Calculated properties

| compound | symmetry | theory | remark | energy of formation [eV per atom] |
|---|---|---|---|---|
| UPd2Si2 | I4/mmm | rVV10 | doubtful: it includes the strain energy of another functional's geometry | -0.57 |
| C14H18Ag2Cl4N2 | C2/m | TPSS | doubtful: it includes the strain energy of another functional's geometry | -0.15 |